- Ti2TaW5 in C2/m: r2SCAN shortest distance from Ta to its first shell of neighbours 2.721 Å, longest distance from Ta to its first shell of neighbours 2.764 Å
- Ta5Ru in C2/m, no. 12: r2SCAN shortest distance from Ta to its first shell of neighbours 2.771 Å, longest distance from Ta to its first shell of neighbours 3.310 Å
- LaYTa2O8 in P2, no. 3: r2SCAN shortest distance from Ta to its first shell of neighbours 1.864 Å, longest distance from Ta to its first shell of neighbours 2.228 Å
- M'-yttrium tantalate in P2/c, no. 13: HSE06 shortest distance from Ta to its first shell of neighbours 1.864 Å, longest distance from Ta to its first shell of neighbours 2.190 Å